First-principles data

compound & space group & case & theory & result \\
\hline
orthorhombic zirconium telluride (ZrTe$_5$) & Cmcm & uniaxial [001] strain of -0.75% & rev-vdW-DF2 & total energy per atom referenced to zero strain 0.391 meV atom⁻¹; uniaxial stress (+ tensile, − compressive) -0.494 GPa \\
rhombohedral bismuth telluride (Bi$_8$Te$_3$) & R$\bar{3}$m & -1.5% biaxial strain in (0001), no Poisson relaxation & r2SCAN & total energy per atom referenced to zero strain 4.964 meV atom⁻¹; average in-plane stress (tensile positive) -1.490 GPa \\